At the PET-MAD-S 1.6 (machine-learned potential) level, monoclinic Fr2Ga2Bi2O in No. 12 shows a shear modulus (Hill average) of 12.66 GPa, a Young's modulus (Hill average) of 31.36 GPa, a Poisson's ratio (Hill average) of 0.238, a longitudinal speed of sound in a polycrystal of 2.275 km/s, a transverse speed of sound in a polycrystal of 1.333 km/s and an elastic Debye temperature of 135.9 K.